First-principles data

1. β-Si3N4 [P63/m], interstitial Rh, charge +1, spin 1, about S6 symmetry, nucleus: Rh with 6 N at 2.46 Å and 6 Si at 2.81 Å, part of the defect and with the most spin: DFT-HSE06 site spin magnetisation (Voronoi-cell integration) 1.641 electrons, s-projected spin magnetization within the atom's PAW sphere 0.001 electrons, N_p↑ − N_p↓ in the atom's PAW sphere -0.001 electrons, d-orbital spin population in the atom's PAW sphere 1.596 electrons
2. cubic gallium(III) phosphide, pair made of the H interstitial and a vacant P site (H_i–Va_P), charge +1, spin 1/2, about Cs symmetry, nucleus: Ga with 3 P at 2.31 to 2.32 Å, 4.03 Å from the atom with the most spin, mean of 2 alike: PBEsol on HSE06 geometries (remark: this charge is never the stable one) site spin magnetisation (Voronoi-cell integration) 0.080 electrons
3. cubic gallium(III) arsenide, Au-on-Ga substitution (Au_Ga), charge 0, spin 1, about C3v symmetry, nucleus: Au with 4 As at 2.47 to 2.53 Å, part of the defect and with the most spin: DFT-HSE06 (remark: the ground state is unsure; sensitive to the k-mesh) site spin magnetisation (Voronoi-cell integration) 0.331 electrons, s-projected spin magnetization within the atom's PAW sphere -0.008 electrons, N_p↑ − N_p↓ in the atom's PAW sphere 0.078 electrons, d-orbital spin population in the atom's PAW sphere 0.190 electrons
4. monoclinic HfO2 [P21/c], Nb on Hf's site next to Y on Hf's site, charge +1, spin 1/2, about C1 symmetry, nucleus: Y with 7 O at 2.16 to 2.37 Å, part of the defect, 2.37 Å from the atom with the most spin: PBEsol on HSE06 geometries site spin magnetisation (Voronoi-cell integration) -0.004 electrons
5. ordered Hf0.5Zr0.5O2 [Pc], pair made of a W-on-Hf substitution and a La-on-Zr substitution (W_Hf–La_Zr), polar orthorhombic phase, Hf and Zr in alternate (001) planes, charge 0, spin 1/2, about C1 symmetry, nucleus: La with 8 O at 2.29 to 2.89 Å, part of the defect, 3.74 Å from the atom with the most spin: r2SCAN on HSE06 geometries site spin magnetisation (Voronoi-cell integration) 0.001 electrons
6. 4H-silicon carbide, pair made of a Ti-on-Si substitution and Si on the C site (Ti_Si–Si_C), 4H polytype, charge -1, spin 1/2, on the quasi-cubic site of C and the quasi-cubic site of Si, about Cs symmetry, nucleus: C with 4 Si at 1.92 to 1.97 Å and 1 Ti at 2.36 Å, 2.36 Å from the atom with the most spin: r2SCAN on HSE06 geometries (remark: a mean over unlike nuclei or directions) site spin magnetisation (Voronoi-cell integration) 0.037 electrons
7. diamond cubic Si [Fd-3m], Ge on Si's site next to S on Si's site, charge +1, spin 1/2, about C3v symmetry, nucleus: Si with 3 Si at 2.35 Å and 1 Ge at 2.36 Å, 2.36 Å from the atom with the most spin, mean of 3 alike: PBEsol on HSE06 geometries site spin magnetisation (Voronoi-cell integration) 0.017 electrons
8. hexagonal lanthana, Zn-on-La substitution (Zn_La), charge +2, spin 3/2, about C3v symmetry, nucleus: La with 7 O at 2.30 to 2.70 Å, 2.7 Å from the atom with the most spin, mean of 3 alike: PBEsol on HSE06 geometries (remark: a lower, rearranged state exists; the ground state is unsure) site spin magnetisation (Voronoi-cell integration) 0.011 electrons
9. rutile titania, Os-on-Ti substitution (Os_Ti), charge +1, spin 3/2, about D2h symmetry, nucleus: Ti with 6 O at 1.93 to 2.00 Å, 3.59 Å from the atom with the most spin, mean of 4 alike: PBEsol on HSE06 geometries site spin magnetisation (Voronoi-cell integration) 0.026 electrons
10. diamond-cubic germanium, pair made of the vacancy and substitutional Sb (Va_Ge–Sb_Ge), at the measured lattice, charge 0, spin 1/2, about Cs symmetry, nucleus: Ge with 4 Ge at 2.45 to 2.47 Å, 2.47 Å from the atom with the most spin: r2SCAN on HSE06 geometries site spin magnetisation (Voronoi-cell integration) 0.042 electrons
11. wurtzite gallium(III) nitride, Ru-on-Ga substitution (Ru_Ga), charge -1, spin 2, about Cs symmetry, nucleus: Ru with 4 N at 2.13 to 2.16 Å, part of the defect and with the most spin: PBEsol on HSE06 geometries (remark: the ground state is unsure) site spin magnetisation (Voronoi-cell integration) 2.767 electrons
12. rutile stannic oxide [P4_2/mnm], Cr-on-Sn substitution (Cr_Sn), charge 0, spin 1, about D2h symmetry, nucleus: Sn with 6 O at 2.05 to 2.11 Å, 3.68 Å from the atom with the most spin, mean of 4 alike: r2SCAN on HSE06 geometries site spin magnetisation (Voronoi-cell integration) 0.003 electrons
13. wurtzite zinc(II) oxide, pair made of a Sn-on-Zn substitution and a Mg-on-Zn substitution (Sn_Zn–Mg_Zn), charge +1, spin 1/2, about Cs symmetry, nucleus: Sn with 4 O at 2.02 to 2.03 Å, part of the defect and with the most spin: r2SCAN on HSE06 geometries (remark: probably depends on the cell's size) site spin magnetisation (Voronoi-cell integration) 0.145 electrons
14. ZrSiO4 [I41/amd], Al on Si's site next to Al on Si's site, charge -1, spin 1/2, about Cs symmetry, nucleus: Al with 4 O at 1.70 to 1.81 Å, part of the defect, 1.81 Å from the atom with the most spin: DFT-HSE06 (remark: this charge is never the stable one) site spin magnetisation (Voronoi-cell integration) -0.005 electrons, s-projected spin magnetization within the atom's PAW sphere -0.003 electrons, N_p↑ − N_p↓ in the atom's PAW sphere -0.006 electrons
15. HfSiO4 (hafnium orthosilicate) [I4_1/amd], Ni-on-Hf substitution (Ni_Hf), charge -1, spin 3/2, about Cs symmetry, nucleus: Hf with 8 O at 2.10 to 2.29 Å, 3.5 Å from the atom with the most spin, mean of 2 alike: DD-PBE0 on HSE06 geometries site spin magnetisation (Voronoi-cell integration) 0.001 electrons
16. bixbyite yttria, pair made of a Ge-on-Y substitution and a Ge-on-Y substitution (Ge_Y–Ge_Y), charge -1, spin 1/2, on the Y site with 6 O at a mean 2.28 Å and the Y site with 6 O at a mean 2.28 Å, about C1 symmetry, nucleus: Y with 6 O at 2.22 to 2.32 Å, 3.83 Å from the atom with the most spin: DD-PBE0 on HSE06 geometries (remark: this charge is never the stable one) site spin magnetisation (Voronoi-cell integration) 0.007 electrons
17. baddeleyite (zirconium dioxide), Ni-on-Zr substitution (Ni_Zr), charge 0, spin 1, about C1 symmetry, nucleus: Ni with 6 O at 1.86 to 2.18 Å, part of the defect and with the most spin: DD-PBE0 on HSE06 geometries (remark: a lower, rearranged state exists) site spin magnetisation (Voronoi-cell integration) 0.978 electrons
18. Si2N2O (disilicon dinitride oxide) [Cmc2_1], Mn-on-Si substitution (Mn_Si), charge -1, spin 2, about C1 symmetry, nucleus: Si with 1 O at 1.63 Å and 3 N at 1.68 to 1.73 Å, 2.96 Å from the atom with the most spin: PBEsol on HSE06 geometries site spin magnetisation (Voronoi-cell integration) 0.014 electrons
19. BN [F-43m], Mg on B's site, charge 0, spin 1/2, about C3v symmetry, nucleus: B with 4 N at 1.50 to 1.59 Å, 3.23 Å from the atom with the most spin, mean of 6 alike: r2SCAN on HSE06 geometries site spin magnetisation (Voronoi-cell integration) -0.001 electrons
20. wurtzite AlN [P63mc], Mo on Al's site, charge -1, spin 2, about C1 symmetry, nucleus: N with 3 Al at 1.82 to 1.84 Å and 1 Mo at 2.18 Å, 2.18 Å from the atom with the most spin: r2SCAN on HSE06 geometries site spin magnetisation (Voronoi-cell integration) 0.155 electrons
21. C (carbon) [Fd-3m], substitutional Re (Re_C), charge +1, spin 1, about Td symmetry, nucleus: C with 4 C at 1.51 to 1.56 Å, 2.59 Å from the atom with the most spin, mean of 12 alike: r2SCAN on HSE06 geometries site spin magnetisation (Voronoi-cell integration) 0.031 electrons